* amorphous In-Zn oxide (In:Zn = 1:5), O atom (bonded to 1 In and 3 Zn at 1.93 to 2.32 Å), defect-free, quenched sample 6: r2SCAN (remark: such values missed their lab check; a learned potential made the glass) quadrupole coupling C_Q of ¹⁷O 2.00 MHz, field-gradient asymmetry η 0.36
* amorphous oxide of In and Ga in the atomic ratio 1:5, O atom (bonded to 2 In and 1 Ga at 1.88 to 2.09 Å), defect-free, melt-quenched sample 7: HSE06 on r2SCAN geometries (remark: such values missed their lab check; a learned potential made the glass) quadrupole coupling C_Q of ¹⁷O 6.17 MHz